Calculated properties

SrAg9Zn2 (No. 141)
functional: r2SCAN
free-carrier plasma energy without interband screening: 4.60 eV
smallest principal Drude plasma energy ħω_p: 4.33 eV
lowest plasmon frequency: 7.40 eV
LSPR quality factor −ε′/ε″ (λ = 633 nm): 3.6
solar absorptivity of the opaque material: 13 %
light transmittance τv of a 10 nm layer: 44 %